With r²SCAN+rVV10, we obtain for MoCl5 adsorbed on a full inhibitor layer of N,N-dimethylaniline (bound by PhNMe2 → C8H10N* + ½ H2; 2.0 per nm²), less one molecule per cell, on W(110) (clean surface) (1.48 nm² supercell) a nearest-neighbor distance from the molecule's Cl to surface W of 2.52 Å, a nearest-neighbor distance from the molecule's Mo to surface W of 2.53 Å, a height of the precursor's Mo relative to the undisturbed layer's topmost non-H atom of -1.0 Å and an adsorbate net charge from Bader analysis of -1.97 e.